At the r2SCAN+rVV10//rev-vdW-DF2 level, CH2CH2I* on Ir(111) bearing 2.5 pre-adsorbed N,N′-dimethylacetamidinate (Me-amd) ligands per nm² (1.61 nm² cell, Me-amd: N,N'-dimethylacetamidinate) (remark: the same calculation in rev-vdW-DF2 missed its lab check on clean surfaces) shows a formation energy (against CH4(g), HI(g) and H2(g)) of 0.89 eV.